According to DFT (LDA), SnPb3 in Pm-3m (remark: doubtful) has a mixing energy relative to Pb and Sn in the Fm-3m structure of 9.748 meV/atom, a polycrystalline shear wave velocity of 1.088 km s⁻¹ and a Debye temperature ΘD from the average sound velocity of 120.3 K.

According to DFT (LDA), SnPb in P4/mmm, #123 (remark: doubtful) has a mixing energy relative to Pb and Sn in the Fm-3m structure of 12.87 meV/atom.

According to WC, Sn₃Pb in Pm-3m, #221 (remark: doubtful: it includes the strain energy of another functional's geometry) has a mixing energy relative to Pb and Sn in the Fm-3m structure of 9.492 meV/atom.